Simulation summary

According to HSE06, GaAl2B2N5 in Imm2 has a calculated minimum direct band gap of 4.112 eV. According to N12-SX, SbAlTe3(100) in P-1 (8.1 Å slab) has a calculated minimum direct band gap of 1.828 eV. At the HISS level, the (11-20) surface of SrNiTeO6 in P312 (7.5 Å film) (remark: doubtful: the cells may be in different spin or electronic states, so their differences needn't come from the stated change) shows a calculated minimum direct band gap of 2.843 eV. At the HSE06+D3 level, ordered GaSe0.25S0.75 in C2/m shows a calculated minimum direct band gap of 2.454 eV. At the HISS level, PdAg2F5(110) in C2/c (9.6 Å slab) shows a calculated minimum direct band gap of 0.552 eV. According to HSEsol, the (010) surface of Mg3SeTe2 in Cc (6.7 Å film) has a calculated minimum direct band gap of 3.089 eV. According to PBEsol, MgGa2SiN4(100) in I-42m (11.4 Å slab) has a calculated minimum direct band gap of 0.187 eV. According to HSEsol, the (101) surface of Au2ZnAt4 in I-42m (17.1 Å film) has a calculated minimum direct band gap of 1.487 eV. According to HISS+SOC, LuNbO4(001) in C2/m (20.2 Å slab) has a calculated minimum direct band gap of 5.832 eV. At the PBEsol level, CdTe(010) in Pnma (9.5 Å slab) shows a calculated minimum direct band gap of 1.319 eV. As measured, bulk CdTe (F-43m) has a band gap of 1.45 eV (298 K). According to HSE06, a slab cut parallel to the (100) plane of TaAsO5 (slab thickness of about 10 Å, indexed in the ordered cell, O atoms nearest the surface replaced with Se) has a calculated minimum direct band gap of 1.822 eV. At the HSE06 level, BaMgAsF(100) in P4/nmm (8.7 Å slab) shows a calculated minimum direct band gap of 1.974 eV.